Computed values

compound; space group; system; method; remark; result
Fe17 H3 Th2; R-3m; Th-site Ta (Ta(Th)), 1-in-4 replacement; r2SCAN meta-GGA; doubtful: it includes the strain energy of another functional's geometry; substitution energy 4.4 eV
Na4CdAs2; R-3m; (11-20) surface, 12.8 Å film; r2SCAN meta-GGA; -; surface energy per unit area 0.4 J/m²
N2 Sc1 Y1; C2; neutral Y-on-Sc antisite (Y(Sc)) (site 1 of 3), calculated in a cell of 36 atoms; r²SCAN+D3(BJ)-ATM; -; "calculated largest gap near EF 0.432 eV; calculated energy gap between occupied and unoccupied states 0.432 eV"
K4MgCdSn2; P-6m2; Rb substituting for K (next to 4 K, 3 Mg and 4 Sn), 1 in 16; r2SCAN meta-GGA; -; substitution energy 0.1 eV
Ca3 O1 Si1; Imma; Ca-site Cd (Cd(Ca)) (11-fold site), with 4.17% cadmium; r2SCAN meta-GGA; -; "unit cell dimension a 6.607 angstrom; b 9.404 angstrom; cell length c 6.664 angstrom; mean dopant–neighbour distance over the 2 closest atoms 2.551 angstrom; change in cell volume per atom -0.189 %"
Ba3Ru2NiO9; P-3m1; Mn substituting for Ru, 1 in 4; DFT (PBEsol); not the ground state; "unit cell dimension a 5.589 angstrom; cell length c 6.861 angstrom; mean dopant–neighbour distance over the 6 closest atoms 1.939 angstrom; change in cell volume per atom -1.559 %"
Na5HCl4; R-3m; -; HSE06 hybrid DFT; -; ΔHf -1.6 eV per atom
RbLuO2; P63/mmc; -; MACE-MPA-0 (machine-learned potential); -; "arithmetic mean of the Voigt and Reuss shear moduli 50.73 GPa; polycrystalline Young's modulus (Hill) 126.5 GPa; c11 182.8 GPa; c12 54.77 GPa; c13 28.79 GPa; c33 164.2 GPa"